Calculated properties

monoclinic P21/c HfO2, coherent with the (011) plane of the polar phase at -3% biaxial strain, in its own most stable orientation by r2SCAN meta-GGA (remark: not checked against measurements) -> energy relative to the polar Pca21 film -115.7 meV per formula unit